formula  space group  theory  result
TeSe2  C2, #5  r2SCAN+rVV10 and r2SCAN  elastic stiffness constant C44 28.8 GPa; elastic stiffness constant C55 25.3 GPa; elastic stiffness constant C66 10.8 GPa; elastic stiffness constant C15 6.9 GPa; elastic stiffness constant C25 -8.4 GPa; elastic stiffness constant C35 2.7 GPa
Pb3Zr2TiO9  Cm  r²SCAN  elastic stiffness constant C46 11.7 GPa
GaCdCuS3  Cm, #8  r²SCAN  elastic stiffness constant C46 -7.7 GPa
Zn3P2S8  P-4n2  r²SCAN  elastic stiffness constant C11 61.2 GPa; elastic stiffness constant C12 20.4 GPa; elastic stiffness constant C13 36.5 GPa; elastic stiffness constant C33 61.3 GPa; elastic stiffness constant C44 35.2 GPa; elastic stiffness constant C66 23.5 GPa